When orthorhombic Ti6HfNb2In3 in Cmmm is calculated with r²SCAN, the density is 7.382 g/cm³, the mean distance to the nearest neighbour is 2.838 Å, the lattice constant a is 4.781 Å, the lattice constant b is 14.29 Å, the lattice constant c is 6.558 Å and the mean distance from Nb to its 8 nearest neighbours is 2.819 Å.

When AgGaZn5 in P4/mmm is calculated with PBEsol, the volume is 15.9 Å³/atom.

We ran HSE06 on BaTcN3 in Cmcm and found that its energy of formation is -0.31 eV/atom.

When BiSb3S4Se2 in Cm is calculated with r2SCAN+D3(BJ), the energy of formation is -0.35 eV/atom.

When AlGaNAs in Pmc21 is calculated with PBEsol, the bulk modulus is 114 GPa.

We ran AFQMC on BaBeAsH in P3m1 and found that its cohesive energy is 3.507 eV/atom.

Experiment gives SrAg2SiS4 (tetragonal, I-42m) a density of 4.379 g/cm³ (X-ray density). When orthorhombic SrAg2SiS4 in I222 is calculated with r²SCAN, the density is 4.337 g/cm³, the mean distance to the nearest neighbour is 2.353 Å, the lattice constant a is 6.747 Å, the lattice constant b is 6.839 Å, the lattice constant c is 7.628 Å and the mean distance from the Sr site to its 8 nearest neighbours is 3.211 Å.

When monoclinic BaSiP2O8 in C2/m (at 3 GPa) is calculated with r²SCAN, the lattice constant a is 7.760 Å, the lattice constant b is 4.963 Å, the lattice constant c is 7.548 Å, the density is 4.079 g/cm³, the mean distance to the nearest neighbour is 1.644 Å and the shortest distance from Ba to its first shell of neighbours is 2.734 Å.

When MgHgTe2 in P-4m2 (+0.5% biaxial strain in the (001) plane) is calculated with PBEsol, the calculated band gap is 0.59 eV.

When Ti5MoCo4 in P4/mmm (-1.5% biaxial strain in the (110) plane) is calculated with rMS-RPBEl, the calculated band gap is 0.00 eV.

When trigonal Cd2HgS2Te in P3m1 is calculated with PBEsol (remark: without LO-TO splitting), the top optical phonon is 284 cm-1.

When rhombohedral BeCdZn2Te4 in R3m is calculated with SevenNet-0 (machine-learned potential), the energy of formation is -0.42 eV/atom.